Calculated properties

HISS predicts that the vacancy-C pair (V_O–C_Si) in quartz (SiO2) in P3221 (total spin moment of 0 μB in the 0 charge state and 1 μB in the -1 charge state, with a metastable structure in the -1 charge state) (remark: from an extrapolated curve; such barriers missed their lab check, and real ones can be far lower) has a ΔEb for electron capture, q = 0 (classical, from potential energy curves along the configuration coordinate) of 0.26 eV and a ΔEb for e⁻ capture (Marcus), initial charge state 0 of 0.24 eV.
HSE06 predicts that the vacancy-vacancy pair (V_O–V_In) in bixbyite In2O3 (6-fold O-coordinated In site, mean distance 2.19 Å, total magnetic moment 1 μB for q = 0 and 0 μB for q = -1) (remark: one charge is never the lowest (negative U); the host also self-traps holes; from an extrapolated curve; such barriers missed their lab check, and real ones can be far lower) has a classical hole trapping barrier from configuration-coordinate potential energy curves, defect charge -1 before capture of 0.08 eV.
HSE06 gives the vacancy-Be pair (V_Ga–Be_Ga) in wurtzite GaN (total spin moment of 2 μB in the 0 charge state and 3 μB in the -1 charge state) (remark: the same atoms are lower as another defect; may be a broken-symmetry spin state; the spin is unsure; the carrier's state changes on the way, so the curve is extrapolated; the carrier changes its orbital on the way; from an extrapolated curve; such barriers missed their lab check, and real ones can be far lower) a ΔEb for electron capture, q = 0 (classical, from potential energy curves along the configuration coordinate) of 2.01 eV.
r2SCAN predicts that a C interstitial defect in monoclinic ZrO2 (total spin moment of 0 μB in the +4 charge state and 1 μB in the +3 charge state, with a metastable structure in the +3 charge state) (remark: one charge is never the lowest (negative U); from an extrapolated curve; such barriers missed their lab check, and real ones can be far lower) has a ΔEb for electron capture, q = +4 (classical, from potential energy curves along the configuration coordinate) of 0.13 eV.
HISS predicts that the vacancy-Cl pair (V_Si–Cl_C) in 4H-SiC (hexagonal C site plus cubic (k) Si site, M(q = 0) = 1 μ_B, M(q = -1) = 0 μ_B) (remark: from an extrapolated curve; such barriers missed their lab check, and real ones can be far lower) has a classical hole trapping barrier from configuration-coordinate potential energy curves, defect charge -1 before capture of 2.12 eV.
HSE06 predicts that an Os-for-Zn substitution in wurtzite ZnO (total spin moment of 1 μB in the +3 charge state and 0 μB in the +2 charge state) (remark: from an extrapolated curve; such barriers missed their lab check, and real ones can be far lower) has a classical hole trapping barrier from configuration-coordinate potential energy curves, defect charge +2 before capture of 0.01 eV.
DD-r²SCAN gives the Ge-Ge pair (Ge_Si–Ge_Si) in β-Si3N4 in P63/m (total spin moment of 1 μB in the -1 charge state and 0 μB in the -2 charge state, with a metastable structure in the -2 charge state) (remark: one charge is never the lowest (negative U); such barriers missed their lab check, and real ones can be far lower) a ΔEb for electron capture, q = -1 (classical, from potential energy curves along the configuration coordinate) of 0.02 eV and a ΔEb for e⁻ capture (Marcus), initial charge state -1 of 0.03 eV.
r2SCAN gives the S-Bi pair (S_Si–Bi_Si) in Si-I (total spin moment of 0 μB in the +1 charge state and 1 μB in the 0 charge state) (remark: it has rearranged away from the named sites; depends on the cell's size; from an extrapolated curve; such barriers missed their lab check, and real ones can be far lower) a ΔEb for electron capture, q = +1 (classical, from potential energy curves along the configuration coordinate) of 0.03 eV.